First-principles data

## ordered AlP0.8As0.2 (No. 119), P = 1 GPa
DFT-PBEsol results
lowest ω_opt(Γ) (< 0 if imaginary): 82.91 1/cm
average lattice thermal conductivity at room temperature: 40.06 W/(m K)
κL perpendicular to c at room temperature: 46.75 W/(m K)
isotropic average of the lattice thermal conductivity tensor at room temperature in the absence of isotopic disorder: 40.06 W/(m K)

## Cs2SiS3 (C2/m)
DFT-PBEsol results
lowest ω_opt(Γ) (< 0 if imaginary): 28.21 1/cm
one-third of the trace of the high-frequency dielectric tensor: 3.628
zero-frequency electronic refractive index (directional average): 1.905

## OsTeSe (No. 31)
DFT-PBEsol results
lowest ω_opt(Γ) (< 0 if imaginary): 98.12 1/cm

## AlGaNP (No. 160)
PET-OMAD-S (machine-learned potential) results
lowest ω_opt(Γ) (< 0 if imaginary): 68.96 1/cm

## ZnMoSb (No. 107)
PET-OMAD-S (machine-learned potential) results
lowest ω_opt(Γ) (< 0 if imaginary): 155.0 1/cm

## MgCa2S3 (No. 164)
DFT-PBEsol results
lowest ω_opt(Γ) (< 0 if imaginary): 128.2 1/cm
one-third of the trace of the high-frequency dielectric tensor: 5.373
zero-frequency electronic refractive index (directional average): 2.318
Δn (ne − no): 0.002

## TaLaAsO (No. 129)
MACE-MPA-0 (machine-learned potential) results
lowest ω_opt(Γ) (< 0 if imaginary): 62.08 1/cm

## ordered ZnS0.5Te0.5 (No. 156), (11-20)-plane biaxial strain: +2.4%, cell clamped out of plane
Stillinger-Weber (force field) results
lowest ω_opt(Γ) (< 0 if imaginary): 26.63 1/cm